Calculated properties

According to DFT-HSE06, LiAg2Cl3 in Cmcm has a median energy of the optical transitions of 9.960 eV.
At the DFT-HSE06 level, Sc2GeO4 in Fd-3m shows a calculated smallest direct gap of 3.563 eV.
At the DFT-PBEsol level, Mn2Ag3Al in P4mm shows a density of states within about 0.2 eV of the Fermi level of 0.648 states/eV per atom, a spin polarisation near the Fermi level of -50.22 % and a largest spin moment on one atom of 3.579 μB.
According to DFT-PBEsol, Ta5Nb2 in I4/mmm has a volume of 17.6 Å³ per atom.
According to r2SCAN+D3(BJ)-ATM, C12H8AgN5O3 in C2 (at 2 GPa) has a hole mass (harmonic mean over directions) of 3.963 m_e.
At the WC level, a 2D sheet of GeSeTe (-0.5% biaxial strain in its plane) shows a density of states within about 0.2 eV of the Fermi level of 0.520 states/eV per atom.
At the DFT (LDA) level, lanthanum yttrium oxide in P-6m2 (+1.6% biaxial strain in the (0001) plane) shows a volume of 20.3 Å³ per atom.
At the SevenNet-0 (machine-learned potential) level, Fe9Co2Mn in P4/mmm shows a bulk modulus of 240 GPa.
According to DFT-PBEsol, BaAl2Hf2O8 in P-3 has an elastic constant C13 of 53.68 GPa, an elastic constant C33 of 95.16 GPa, an elastic constant C44 of 20.23 GPa, a Poisson's ratio (Hill average) of 0.351, a longitudinal speed of sound in a polycrystal of 4.599 km/s and a transverse speed of sound in a polycrystal of 2.201 km/s.
According to evGW0@r2SCAN, NaLiWO4 in I-4 has a calculated band gap of 7.76 eV.
At the DFT-PBEsol level, Cu2CdSnSe4 in Pmm2 shows a lattice constant a of 4.134 Å, a lattice constant b of 8.204 Å, a lattice constant c of 5.700 Å, a density of 5.790 g/cm³ and a mean distance to the nearest neighbour of 2.437 Å. In the lab, Cu2CdSnSe4 (stannite, I-42m) shows a density of 5.77 g/cm³ (298 K).
At the DFT-HSE06 level, BaSr3Pd in I4mm shows a volume of 48.6 Å³ per atom.
According to DFT-r2SCAN, Ti4Cr3C2N5 in R3m has a volume of 9.4 Å³ per atom.
At the DFT-PBEsol level, Ge2STe in R3m (-1.5% biaxial strain in the (0001) plane) shows a strain normal to the (0001) plane of 1.605 %.
According to MACE-MPA-0 (machine-learned potential), Mn3Fe4Co in P2/m (at 15 GPa) has a volume of 10.2 Å³ per atom.
At the DFT-r2SCAN level, Pt2Al3 in P-3m1 (+2.25% shear strain between [0001] and [1-100]) shows a mean distance to the nearest neighbour of 2.510 Å, a shortest distance from Pt to its first shell of neighbours of 2.494 Å and a longest distance from Pt to its first shell of neighbours of 2.989 Å.